r2SCAN+D4 run on GaBiO3 (space group Pcca), [001] axis strained uniaxially by -2.4% finished: cell volume per atom = 13.6 Å3/atom
SevenNet-0 (machine-learned potential) run on HfBaAs2O8 (space group C2/m) finished: cell volume per atom = 16.6 Å3/atom
HISS run on AgLaTe (space group P4/nmm) finished: cell volume per atom = 30.0 Å3/atom
WC run on L12 CrPd3 (space group Pm-3m) (remark: not the ground state) finished: cell volume per atom = 14.3 Å3/atom